## extra Y atom in OSG (SiCOH) with a CH3:Si ratio of 1:3, Fermi level at mid-gap
HSE06 on r2SCAN geometries results
remark: not checked against measurements; the glass is a bond-switching model; a higher charge may be more stable
most stable charge state: 1 e

## interstitial Ni in amorphous MgSiO₃, Fermi level at mid-gap
r2SCAN+rVV10 on r2SCAN geometries results
remark: not checked against measurements; a learned potential made the glass
most stable charge state: 1 e

## an extra Ir atom in amorphous Na2Si2O5, Fermi level at mid-gap
r²SCAN results
remark: not checked against measurements; a learned potential made the glass
most stable charge state: 2 e

## added Ge atom in a-SiBCN (8% H), Fermi level at mid-gap
r²SCAN results
remark: not checked against measurements; the glass is a bond-switching model; no lower charge was tried; the guest binds to a flaw of the glass in some cells
most stable charge state: 0.00 e

## interstitial Ir in amorphous LaAlO₃, Fermi level at mid-gap
DD-PBE0 on r2SCAN geometries results
remark: not checked against measurements; a learned potential made the glass
most stable charge state: 1 e

## interstitial Mo in amorphous GeS₂, Fermi level at mid-gap
PBEsol on r2SCAN geometries results
remark: not checked against measurements; a learned potential made the glass; no lower charge was tried; the guest binds to a flaw of the glass in some cells
most stable charge state: 0.00 e

## ZnS (F-43m), P on S's site at the perfect screw dislocation, Burgers vector 1/2⟨110⟩, line along ⟨110⟩, core structure: shuffle set, in the middle of a six-membered ring, one defect per 15.2 Å of line
HSE06 on r2SCAN geometries results
remark: not checked against measurements
stable q (core site, EF − EV = Eg/2): -1 e
ground-state charge of the defect in bulk material away from the dislocation, EF at the middle of the band gap: -1 e
(+1/-1) transition level above the bulk valence band maximum for the defect at the dislocation core: 1.37 eV
+1/0 charge-state transition energy in the bulk crystal, away from the dislocation, referenced to the bulk valence band edge: 0.04 eV
0/-1 charge-state transition energy in the bulk crystal, away from the dislocation, referenced to the bulk valence band edge: 0.80 eV

## isolated Mo atom dissolved in a-SiOₓ of composition x = 1.75, Fermi level at mid-gap
DD-PBE0 on r2SCAN geometries results
remark: not checked against measurements; the glass is a bond-switching model; no lower charge was tried
most stable charge state: 1 e